DFT results

| formula | method | calculated minimum direct band gap [eV] | experimental value |
|---|---|---|---|
| defect chalcopyrite CdGa2Se4 | r2SCAN+rVV10 | 1.96 | smallest direct gap = 2.5 eV (direct, photoconductivity) |